DFT results

a-SiO2 surface, F surface density 4.1 nm⁻², ligand transfer F* + GaCl3 → Cl* + GaFCl2, which hands Cl to a top Si atom (originally bonded to 3 O and 1 F), 1.45 nm² surface cell by ωB97M-V//r2SCAN+rVV10 (remark: r2SCAN+rVV10 missed its lab check on barriers; one patch of a glass that a learned potential made; the surface is metastable, as it has a lower form) -> activation energy from the adsorbed state 1.28 eV, ETS − E_separated reactants 0.57 eV, energy barrier of the back reaction from the adsorbed products 0.68 eV, highest overall barrier between any state and a later state, with the desorption step counted 1.62 eV